First-principles data

| Crystal | Case | Theory | Remark | Thermochemical reaction threshold ΔE(0 K) [eV] |
|---|---|---|---|---|
| the gas-phase dissociative ionization e⁻ + MgF(OH) → MgF + OH⁺ + 2 e⁻ | - | B2GP-PLYP-D3(BJ)//ωB97X-D3(BJ) | not checked against measurements | 17.52 |
| gas-phase ion-pair formation e⁻ + SiF3(OiPr) → SiF3⁻ + OiPr⁺ (rearranged) + e⁻ | - | r²SCAN-D4//ωB97X-D3(BJ) | not checked against measurements | 8.68 |
| gas-phase dissociative ionization e⁻ + PMe2 → PMe⁺ + CH3 + 2 e⁻ | - | B2GP-PLYP-D3(BJ)//ωB97X-D3(BJ) | not checked against measurements | 11.63 |
| dissociative ionization of gaseous B(OH)2 by electron impact to give B(OH) + OH⁺ + 2 e⁻ | - | r²SCAN-D4//ωB97X-D3(BJ) | not checked against measurements | 17.47 |
| gas-phase dissociative ionization e⁻ + Ta(O)Me3 → TaMe3⁺ + O + 2 e⁻ | - | ωB97M-V//ωB97X-D3(BJ) | not checked against measurements | 14.76 |
| the gas-phase ion-pair formation e⁻ + AlMe(NHMe) → AlMe⁺ + NHMe⁻ + e⁻ | - | PBE0-D3(BJ)//ωB97X-D3(BJ) | not checked against measurements | 10.06 |
| F⁻ production by DEA to gas-phase PFCl2 with PCl2 as the neutral fragment | - | ωB97M-V//ωB97X-D3(BJ) | not checked against measurements | 1.72 |
| gas-phase ion-pair formation e⁻ + Ni(CO)2(thf) → Ni(CO)2⁻ + THF⁺ + e⁻ | thf: tetrahydrofuran | PBE0-D3(BJ)//ωB97X-D3(BJ) | not checked against measurements; the double hybrid and the other functionals disagree | 9.12 |
| gas-phase dissociative ionization e⁻ + HfCl3(OPh) → HfCl3 + OPh⁺ + 2 e⁻ | - | B2GP-PLYP-D3(BJ)//ωB97X-D3(BJ) | not checked against measurements | 13.28 |
| the gas-phase ion-pair formation e⁻ + Ta(OMe)4 → Ta(OMe)3⁺ + OCH3⁻ + e⁻ | - | PBE0-D3(BJ)//ωB97X-D3(BJ) | not checked against measurements | 8.01 |
| the gas-phase ion-pair formation e⁻ + CF2=CFCH=CH2 → CH2CHCCF2⁺ + F⁻ + e⁻ | parent molecule: 1,1,2-trifluoro-1,3-butadiene | B2GP-PLYP-D3(BJ)//ωB97X-D3(BJ) | not checked against measurements | 9.93 |
| the gas-phase dissociative electron attachment e⁻ + Si(OMe)2(OiPr) → Si(OMe)(OiPr) + OCH3⁻ | - | ωB97M-V//ωB97X-D3(BJ) | not checked against measurements | 1.15 |
| dissociative ionization of gas-phase GeFI by electron impact to give GeF⁺ + I + 2e⁻ | - | r²SCAN-D4//ωB97X-D3(BJ) | not checked against measurements | 10.60 |
| dissociative ionization of gas-phase HfF(OH)3 by electron impact to give Hf(OH)3⁺ + F + 2e⁻ | - | B2GP-PLYP-D3(BJ)//ωB97X-D3(BJ) | not checked against measurements | 13.34 |
| the gas-phase dissociative electron attachment e⁻ + As(iPr)Cl2 → AsCl2 + iPr⁻ | - | PBE0-D3(BJ)//ωB97X-D3(BJ) | not checked against measurements | 2.82 |
| gas-phase dissociative electron attachment e⁻ + PdH(acac) → Pd(acac) + H⁻ | acac: acetylacetonato | B2GP-PLYP-D3(BJ)//ωB97X-D3(BJ) | not checked against measurements | 1.71 |
| gas-phase dissociative ionization e⁻ + Al(SiMe3)Cl → Al(SiMe3) + Cl⁺ + 2 e⁻ | - | PBE0-D3(BJ)//ωB97X-D3(BJ) | not checked against measurements | 17.13 |
| electron-induced dipolar dissociation of gaseous TaO2F into F⁻ and TaO2⁺ | - | PBE0-D3(BJ)//ωB97X-D3(BJ) | not checked against measurements | 11.32 |
| the gas-phase dissociative electron attachment e⁻ + SiHMe → SiMe⁻ + H | - | r²SCAN-D4//ωB97X-D3(BJ) | not checked against measurements | 2.08 |
| the gas-phase dissociative ionization e⁻ + La(NH2) → La + NH2⁺ + 2 e⁻ | - | B2GP-PLYP-D3(BJ)//ωB97X-D3(BJ) | not checked against measurements; spin-contaminated; an atom's spin-orbit lowering may be too small | 15.17 |
| gas-phase ion-pair formation e⁻ + HfCp(OMe) → HfCp⁺ + OCH3⁻ + e⁻ | - | ωB97M-V//ωB97X-D3(BJ) | not checked against measurements; spin-contaminated; a ground state's spin is unsure | 9.77 |
| ionizing collision of an electron with a free IrOBr4 molecule producing IrOBr3 + Br⁺ + 2e | - | r²SCAN-D4//ωB97X-D3(BJ) | not checked against measurements | 13.07 |
| gas-phase ion-pair formation e⁻ + Si(O)Me2 → SiMe2⁺ + O⁻ + e⁻ | - | PBE0-D3(BJ)//ωB97X-D3(BJ) | not checked against measurements | 12.67 |
| gas-phase ion-pair formation e⁻ + RhCp(CO)(PH3) → RhCp(PH3)⁻ + CO⁺ + e⁻ | - | PBE0-D3(BJ)//ωB97X-D3(BJ) | not checked against measurements | 15.59 |
| the gas-phase dissociative ionization e⁻ + AlH3(AsH3) → AlH3 + AsH3⁺ + 2 e⁻ | - | r²SCAN-D4//ωB97X-D3(BJ) | not checked against measurements | 10.22 |
| gas-phase dissociative electron attachment e⁻ + SiCpMe3 → SiMe3⁻ + Cp | - | B2GP-PLYP-D3(BJ)//ωB97X-D3(BJ) | not checked against measurements | 2.48 |
| the gas-phase dissociative electron attachment e⁻ + TiF4(NHMe2) → TiF3(NHMe2)⁻ + F | - | PBE0-D3(BJ)//ωB97X-D3(BJ) | not checked against measurements; a ground state's spin is unsure | 5.37 |
| gas-phase dissociative ionization e⁻ + RuMeCl2 → RuCl2⁺ + CH3 + 2 e⁻ | - | CCSD(T)//ωB97X-D3(BJ) | not checked against measurements | 11.69 |
| CF3⁻ formation from gaseous SnH(CF3) by electron-induced ion-pair dissociation, leaving SnH⁺ | - | CCSD(T)//ωB97X-D3(BJ) | not checked against measurements | 7.92 |
| gas-phase ion-pair formation e⁻ + SiH2(NHtBu)2 → SiH2(NHtBu)⁻ + NHtBu⁺ (rearranged) + e⁻ | - | PBE0-D3(BJ)//ωB97X-D3(BJ) | not checked against measurements | 8.04 |
| gas-phase dissociative electron attachment e⁻ + tBuSH → CH3C(CH2)(CH3)SH + H⁻ | parent molecule: tert-butanethiol | CCSD(T)//ωB97X-D3(BJ) | not checked against measurements | 3.55 |
| dissociative ionization of gaseous GeH2(OH)2 by electron impact to give GeH2(OH) + OH⁺ + 2 e⁻ | - | r²SCAN-D4//ωB97X-D3(BJ) | not checked against measurements | 17.26 |